| Formula | Space group | Case | Theory | Remark | Electron affinity χ [eV] |
|---|---|---|---|---|---|
| Sr3CaRhO6 | R-3c | (10-11) surface, ending in O over SrCa, from the bulk band edges | r2SCAN meta-GGA | - | 2.9 |
| Sr2GaSbO6 | Fm-3m | (100) surface, ending in Sr2O2 over GaSbO4, from the bulk band edges | HSE06 hybrid DFT | - | 2.1 |
| Bi13O20 | I23 | (110) surface, ending in half a plane of Bi over 3 O, from the bulk band edges | HSE06 hybrid DFT | - | 3.8 |
| YWN3 | Ama2 | (010) surface, ending in N over W, from the bulk band edges | r2SCAN meta-GGA | - | 4.0 |
| MnCrF4 | P21/c, #14 | (100) slab, top layer F, then Cr, from the bulk band edges | r²SCAN+U | - | 2.2 |
| iron antimonate | Cmmm, #65 | (131) slab, top layer O, then O and FeSb, from the bulk band edges | r²SCAN+U | - | 4.8 |
| AuSeO3 | P-1, #2 | (100) slab, top layer O, then Se and O, from the bulk band edges | r²SCAN+rVV10 | - | 4.4 |
| Zr2O(PO4)2 | Cmce | (001) surface, ending in O over P, from the bulk band edges | HSE06 hybrid DFT | - | 5.0 |
| Al2GeSe | I-42d, #122 | (110) slab, top layer Al2GeSe, then Al2GeSe, from the bulk band edges | r2SCAN meta-GGA | - | 3.8 |
| Mg4ZnO5 | C2/m, #12 | (101) slab, top layer Mg4ZnO5, then Mg4ZnO5, from the bulk band edges | r2SCAN meta-GGA | - | 0.9 |
| columbite-type zinc metavanadate | - | (310) slab, top layer 3 O, then ZnV2, from the bulk band edges | r2SCAN meta-GGA | - | 6.2 |
| silver phosphate | P-43n, #218 | (100) slab, top layer half a plane of Ag, then 2 O, from the bulk band edges | r2SCAN meta-GGA | - | 5.3 |
| Y3AlO6 | R-3, #148 | (21-34) slab, top layer Y2O3, then YO3, from the bulk band edges | HSE06 hybrid DFT | - | -0.3 |
| BaCoF4 | Cc, #9 | (110) slab, top layer F, then Ba and F, from the bulk band edges | r²SCAN+U | - | 1.1 |
| C8H7NdO9 | P-1 | (011) surface, ending in H over half a plane of H and O, from the bulk band edges | HSE06 hybrid DFT | 4f levels left out | 1.4 |
| Al2AsP | I-42d | (001) surface, ending in half a plane of Al over AsP, from the bulk band edges | r2SCAN meta-GGA | - | 3.8 |